Calculated properties

formula; symmetry; system; method; remark; result
orthorhombic CoPtAuCu intermetallic; Pmm2; (110)-oriented surface, film thickness 4.4 Å; DFT-PBE; -; work function 5.11 eV
corundum-type dititanium trioxide; -; (0001)-oriented surface, film thickness 9.3 Å; DFT (LDA); doubtful: it includes the strain energy of another functional's geometry; E_surf 2.09 J/m2